First-principles data

Q: What does LDA give for Au at the Ag position (site 2 of 4) in AlAg [Fmm2] (1 in 12)?
A: The density of states within about 0.4 eV of the Fermi level is 0.349 states/eV per atom.

Q: What does HSE06 give for a neutral vanadium vacancy defect (11-fold site) in V$_6$HfP$_4$ [P-6m2] (33-atom cell)?
A: The density of states within about 0.4 eV of the Fermi level is 0.556 states/eV per atom.

Q: What does PBEsol give for Re at the Mo position in MoHfSb [I4/mmm] (10% Re)?
A: The density of states within about 0.4 eV of the Fermi level is 0.424 states/eV per atom.

Task: estimate the r2SCAN+SOC result for Hf substituting for Ta in Ta3Ni [Pm-3n] (1 in 24).
Answer: density of states within about 0.4 eV of the Fermi level 0.914 states/eV per atom

Q: What does r2SCAN-L give for W4Mo5 [I4/mmm]?
A: The density of states within about 0.4 eV of the Fermi level is 0.563 states/eV per atom.

Q: What does v2-sregTM give for Pd$_7$MgSb$_2$As$_2$ [C2/m]?
A: The density of states within about 0.4 eV of the Fermi level is 0.438 states/eV per atom.

Q: What does r2SCAN+rVV10 give for D019 PtCo$_3$?
A: The density of states within about 0.4 eV of the Fermi level is 0.629 states/eV per atom, the spin polarisation near the Fermi level is -58.79 % and the largest spin moment on one atom is 2.015 μB.

Task: estimate the HSE06 result for Fe$_3$H$_4$O$_2$F$_8$ [C2/m] (remark: not the ground state).
Answer: density of states within about 0.4 eV of the Fermi level 0.128 states/eV per atom, spin polarisation near the Fermi level -100 % and largest spin moment on one atom 4.203 μB

Task: estimate the PBEsol result for a neutral Fe-on-Ge antisite in Hf6FeGe2 [P31m] (27-atom cell).
Answer: density of states within about 0.4 eV of the Fermi level 0.983 states/eV per atom

Q: What does LDA give for a neutral Ti antisite on the Co site in CoTi$_2$ [I4/mcm] (24-atom cell)?
A: The density of states within about 0.4 eV of the Fermi level is 1.393 states/eV per atom.

Q: What does optB88-vdW give for Hf at the Nb position in Mo$_3$Nb$_2$Ti [P4/mmm] (1 in 8)?
A: The density of states within about 0.4 eV of the Fermi level is 1.108 states/eV per atom.

Q: What does r2SCAN-L give for Sn at the As position in RuMgAs [Pnma] (1 in 8)?
A: The density of states within about 0.4 eV of the Fermi level is 0.430 states/eV per atom.

Q: What does MGGAC give for a neutral Ti vacancy defect (4-fold site) in Ti$_4$BaO$_6$ [P4/mmm] (33-atom cell)?
A: The density of states within about 0.4 eV of the Fermi level is 0.345 states/eV per atom.

Task: estimate the MGGAC result for Au at the Rh position (site 2 of 3) in Rh$_3$RuCa$_2$Si$_4$ [P-4m2] (1 in 12).
Answer: density of states within about 0.4 eV of the Fermi level 0.380 states/eV per atom

Q: What does HSE06 give for a neutral Mo vacancy (next to 1 C and 2 N) in Ti5Mo3C2N2 [C2] (36-atom cell)?
A: The density of states within about 0.4 eV of the Fermi level is 0.415 states/eV per atom.

Q: What does PBEsol give for S substituting for O (next to 2 Ti) in Sr3NbTi2O9 [P-3m1] (1 in 27)?
A: The density of states within about 0.4 eV of the Fermi level is 0.188 states/eV per atom.

Task: estimate the MS0 result for B1 indium(III) phosphide.
Answer: density of states within about 0.4 eV of the Fermi level 0.472 states/eV per atom

Q: What does r2SCAN give for RhCo5Ni2 [Pmmn]?
A: The density of states within about 0.4 eV of the Fermi level is 0.717 states/eV per atom, the spin polarisation near the Fermi level is -64.75 % and the largest spin moment on one atom is 2.028 μB.

Q: What does HSE12s give for a neutral Ge vacancy (site 13 of 14) in SnGe14C [P3m1] (48-atom cell)?
A: The density of states within about 0.4 eV of the Fermi level is 0.177 states/eV per atom.

Q: What does revTPSS give for Ta$_2$CN [P-6m2]?
A: The density of states within about 0.4 eV of the Fermi level is 0.509 states/eV per atom.

Task: estimate the LDA result for MgLa4N [P-1].
Answer: density of states within about 0.4 eV of the Fermi level 1.015 states/eV per atom

Task: estimate the PBEsol result for Fe at the Ti position (15-fold site) in SnTi$_3$N [Cmcm] (1 in 18).
Answer: density of states within about 0.4 eV of the Fermi level 0.649 states/eV per atom, spin polarisation near the Fermi level -4.35 %, net spin moment of the cell 2.122 μB and largest spin moment on one atom 1.806 μB

Task: estimate the HSE06 result for a substitutional Pd atom in Ta (tantalum metal) [Im-3m] (1 in 32) (remark: doubtful).
Answer: density of states within about 0.4 eV of the Fermi level 0.979 states/eV per atom

Task: estimate the r2SCAN result for a neutral Ga vacancy defect in GaW$_2$Si$_3$ [P4mm] (24-atom cell).
Answer: density of states within about 0.4 eV of the Fermi level 0.443 states/eV per atom

Task: estimate the HSEsol result for In$_4$Ni [R-3m].
Answer: density of states within about 0.4 eV of the Fermi level 0.358 states/eV per atom

Task: estimate the rMS-RPBEl result for a neutral Pd vacancy defect (next to 2 In, 8 Pd and 2 Ti) in InPd$_6$Ti [P4/mmm] (32-atom cell).
Answer: density of states within about 0.4 eV of the Fermi level 0.479 states/eV per atom

Q: What does r2SCAN give for Ga$_6$Ni$_4$Ba [P-6m2]?
A: The density of states within about 0.4 eV of the Fermi level is 0.394 states/eV per atom.

Q: What does HSE06 give for Ga substituting for Sn (site 3 of 4) in MgLa2Sn9 [P4/mmm] (1 in 18)?
A: The density of states within about 0.4 eV of the Fermi level is 0.425 states/eV per atom.

Q: What does optPBE-vdW give for TiHf$_2$Te$_6$ [P-3m1]?
A: The density of states within about 0.4 eV of the Fermi level is 0.383 states/eV per atom.

Q: What does HSE06 give for Sb at the Al position (site 1 of 3) in Al$_5$W [P6$_3$22] (1 in 30)?
A: The density of states within about 0.4 eV of the Fermi level is 0.191 states/eV per atom.

Task: estimate the HSEsol result for SnGa$_2$Ti$_5$ [Fmmm].
Answer: density of states within about 0.4 eV of the Fermi level 0.682 states/eV per atom

Task: estimate the HSE06 result for Mn at the Fe position in Cu$_4$FeS$_4$ [I-42m] (1 in 4).
Answer: density of states within about 0.4 eV of the Fermi level 0.268 states/eV per atom, spin polarisation near the Fermi level 76.76 %, net spin moment of the cell 15 μB and largest spin moment on one atom 3.892 μB